Simulation summary

Th5Ag2Sb in I4/mcm, (101)-oriented surface by r²SCAN+rVV10 → surface energy σ 1.36 J/m2
BiIn2AsO6 in R3, (0001)-oriented surface by r2SCAN meta-GGA → surface energy σ 0.15 J/m2